Within r²SCAN, AlCa₂Si [Cmcm, No. 63] is found to have an electron-phonon coupling constant λ of 0.592 and an electrons' mean free path at 300 K of 4.155 nm. Within r²SCAN+rVV10, Cl₂HRb₃ [P3̄m1, No. 164] is found to have an energy of formation of -1.59 eV per atom.